| compound | case | method | remark | reaction enthalpy at 298 K [kJ/mol] |
|---|---|---|---|---|
| gas-phase abstraction Ru(PhEt)(chd) + F → Ru(cyclo[CH2CHCHCHCHCH])(PhEt) + HF | PhEt: ethylbenzene, chd: 1,3-cyclohexadiene | PBE0-D3(BJ)//ωB97X-D3(BJ) | the same calculation in ωB97M-V missed its lab check on transition metals' reaction enthalpies | -200.5 |
| the gas-phase protolysis GeCl3OH + H2O → GeCl2(OH)2 + HCl | - | CCSD(T)//ωB97X-D3(BJ) | - | 20.1 |
| abstraction WO2Cl2(g) + SiCl3(g) → WO2Cl(g) + SiCl4(g) | - | CCSD(T)//ωB97X-D3(BJ) | the same calculation in ωB97M-V missed its lab check on transition metals' reaction enthalpies; strong spin-orbit coupling is left out | -14.2 |
| gas-phase formation of Ti(CH3O)4 and HCl from Ti(CH3O)3Cl and CH3OH by protonolysis | - | PBE0-D3(BJ)//ωB97X-D3(BJ) | the same calculation in ωB97M-V missed its lab check on transition metals' reaction enthalpies | 35.5 |
| the gas-phase reaction MoH2Cp2 + Si(OOH)(OSiH3)3 → MoH(OOSi(OSiH3)3)Cp2 + H2 | second reactant: a molecular model of a hydroperoxide; surface modeled: silica | PBE0-D3(BJ)//ωB97X-D3(BJ) | not checked against measurements | -32.9 |
| vapour-phase abstraction Al(CH3CH(CH3)O)(CH3)2 + Br → Al(CH3CH(CH2)O)(CH3)2 + HBr | - | PBE0-D3(BJ)//ωB97X-D3(BJ) | - | 56.7 |
| gas-phase reaction WF6 + Si(OH)3(Si(OH)3) → W(Si(OH)3)F5 + SiF(OH)3 | second reactant: a molecular model of an oxygen vacancy, which is an Si-Si bond; surface modeled: silica | r2SCAN-D4//ωB97X-D3(BJ) | not checked against measurements | -11.3 |
| the gas-phase ligand exchange Al(CH3)2Cl + Al(N(CH3)2)3 → Al(N(CH3)2)(CH3)2 + Al(N(CH3)2)2Cl | - | PBE0-D3(BJ)//ωB97X-D3(BJ) | not checked against measurements | -7.6 |